Calculated properties

[Ta(C₂O₄)(OH)₃(H₂O)] in water (distorted octahedral, singlet, ligand bound by 2 carboxyl O; ligand, in any protonation state: oxalate) was studied in ωB97M-V/SMD//B3LYP-D4 with no outer waters, where its minimum WBI of the Ta–O bonds to the ligand's carboxyl donor atoms equals 0.52, its highest Wiberg bond index for coordination of the ligand's carboxyl oxygen to tantalum equals 0.54, its min. Ta–O(hydroxo) Wiberg bond order (WBO) equals 1.00, its max Wiberg BO for Ta–hydroxo bonds equals 1.02 and its tantalum–water Wiberg bond order (WBO) equals 0.29.